[HSE] InTe [Fm-3m], Sb substituting for In, 12.5% Sb (remark: doubtful: the k-mesh, or the interpolation on it, may be too coarse): density of states N(E) averaged over approximately EF ± 0.4 eV = 0.398 states/eV per atom
[HSE] Ga4Al3P4As3 [No. 160], neutral point defect As_Ga (site 3 of 4), 42-atom cell: calculated maximum bandgap in the neighbourhood of the Fermi energy = 0.726 eV, calculated HOMO-LUMO gap = 0.726 eV
[r²SCAN] La4As2SbBi [No. 10], neutral point defect H_i, 32-atom cell, from the pure elements: formation energy E_f = 0.6 eV
[HSE] lanthanum palladium boride La2Pd6B [No. 166], (0001) face, 20.5 Å film: work function = 3.8 eV
[MACE-MPA-0 (machine-learned potential)] Rh2CoCu2Al5 intermetallic [No. 38] (remark: without LO-TO splitting): top zone-centre optical mode = 337 cm^-1
[HSE] ZrPt8 intermetallic [No. 139], (100) face, 8.4 Å film (remark: doubtful): density of states N(E) averaged over approximately EF ± 0.2 eV = 0.751 states/eV per atom
[GGA-PBEsol] chromium silver oxide Cr3AgO8 [No. 2], neutral point defect Cu_i, 36-atom cell (remark: doubtful: it relaxed to a cell whose proportions differ from the given one's by over 8%): calculated maximum bandgap in the neighbourhood of the Fermi energy = 0.238 eV, calculated HOMO-LUMO gap = 0.000 eV
[HSE] CaAuCuGe2 [I-4m2], (100) surface, 8.5 Å film: calculated energy gap = 0.0 eV
[OFR2] protactinium phosphide Pa3P4 [No. 220], point defect As_P, 1 in 16: density of states N(E) averaged over approximately EF ± 0.4 eV = 1.423 states/eV per atom
[SevenNet-l3i5 (machine-learned potential)] bismuth niobate [No. 2], point defect S_O (site 6 of 8), 1 in 16: energy of substitution = 3.1 eV
[r²SCAN] barium strontium tantalum oxide Ba2SrTaO6 [No. 12], (010) face, 6.0 Å film: density of states N(E) averaged over approximately EF ± 0.2 eV = 0.892 states/eV per atom
[HISS] InAl3PAs3 [No. 160], (11-20) face, 10.1 Å film: electron affinity (EA) = 4.3 eV
[DFT-LDA] Ga4AlPSb4 [No. 160], point defect Zn_Ga (site 3 of 4), 1 in 12 (remark: doubtful: it includes the strain energy of another functional's geometry): energy of substitution = 0.4 eV
[SevenNet-l3i5 (machine-learned potential)] PtCu4Ga intermetallic [No. 164]: stiffness matrix element C11 = 207.1 GPa, stiffness matrix element C12 = 121.0 GPa, stiffness matrix element C13 = 91.58 GPa, stiffness matrix element C33 = 288.6 GPa, stiffness matrix element C44 = 12.36 GPa
[GGA-PBEsol] Pd3Zn2Al2 intermetallic [No. 166], (0001) face, 20.4 Å film: calculated energy gap = 0.0 eV
[GGA-PBEsol] InPS2Se2 [C2], (100) surface, 14.7 Å film: electron affinity (EA) = 4.4 eV
[MN12-L] Hf5Ir3 intermetallic [No. 193], point defect Au_Ir, 16.7% Au: density of states N(E) averaged over approximately EF ± 0.4 eV = 0.827 states/eV per atom
[GGA-PBEsol] GaAl4N2P3 [Cm]: atomic volume = 16 Å³ per atom
[GGA-PBEsol] MgZnSSe [Cm], Li substituting for Zn (next to 1 S and 3 Se), 1 in 8: energy of substitution = 0.5 eV
[GGA-PBEsol] barium vanadium oxide Ba3V4O13 [No. 15], point defect Br_O (site 1 of 7), 1 in 26: net spin magnetization integrated over the cell = 1 μ_B, largest on-site spin moment = 0.311 μ_B
[r²SCAN] hafnium cobalt tin antimonide Hf8Co4Sn3Sb [No. 8]: crystallographic density Dx = 11.46 g/cm3, average nearest-neighbor distance ⟨dNN⟩ = 2.587 Å, unit-cell edge length a = 11.36 Å, b lattice parameter = 7.404 Å, c = 8.131 Å, angle between the a and c axes of the conventional cell = 114.9 degrees
[r2SCAN+SOC] scandium rhodium boride Sc2Rh6B [No. 225]: density of states N(E) averaged over approximately EF ± 0.4 eV = 0.699 states/eV per atom
[GGA-PBEsol] ScPd2Ni intermetallic [No. 123], point defect Cu_Ni, 25% Cu: density of states N(E) averaged over approximately EF ± 0.4 eV = 0.788 states/eV per atom, spin polarization ratio near the Fermi energy = -14.19 %, net spin magnetization integrated over the cell = 0.617 μ_B, largest on-site spin moment = 0.203 μ_B
[WC] LaGaAl3 intermetallic [No. 107] (remark: doubtful: it includes the strain energy of another functional's geometry): formation energy = -0.4 eV/atom
[r²SCAN] Fe6CoPd3Ni2 intermetallic [No. 99], point defect Cu_Pd (site 3 of 3), 8.33% Cu: unit-cell edge length a = 2.669 Å, c = 21.02 Å, average of the 12 shortest interatomic distances from the doping site = 2.653 Å, ΔV_atom/V_atom = -0.632 %
[r²SCAN] TaNb6In [Pm-3]: unit-cell edge length a = 5.290 Å
[SOGGA] MgPd2Al2 intermetallic [No. 2]: density of states N(E) averaged over approximately EF ± 0.4 eV = 0.369 states/eV per atom
[r2SCAN-L] TiCo2NiSi5 [P3m1], neutral Si vacancy (site 5 of 5), 36-atom cell: density of states N(E) averaged over approximately EF ± 0.4 eV = 0.376 states/eV per atom
[DFT-LDA] Sc4Ag2ZnAl [R-3m], neutral Al vacancy, 32-atom cell: density of states N(E) averaged over approximately EF ± 0.4 eV = 1.055 states/eV per atom
[r²SCAN] vanadium iridium carbide V2IrC [No. 160]: atomic volume = 11 Å³ per atom
[vdW-DF-cx] rubidium potassium rhodium chloride Rb2KRhCl6 [No. 164] (remark: doubtful: it includes the strain energy of another functional's geometry): formation energy = -1.6 eV/atom
[TM] tantalum tungsten boride TaW2B4 [No. 71], (100) face, 7.7 Å film: work function = 4.6 eV